Simulation summary

rhombohedral AlSbTeZn (R3m); the study of doping limits (r2SCAN+rVV10, against HSE06's band edges); depth of the n-type pinning level below the bottom of the conduction band: 0.76 eV